DFT results

## Ta3Sb4 [I4/mmm]
r2SCAN+rVV10 results
volume per atom: 24.1 A^3/atom

## SrMgGe2 [Pnma]
r2SCAN meta-GGA results
volume per atom: 24.0 A^3/atom